Calculated properties

PBEsol run on CsK2AsO4 (100) surface (I-42m), film thickness 9.6 Å finished: specific surface energy = 0.35 J/m^2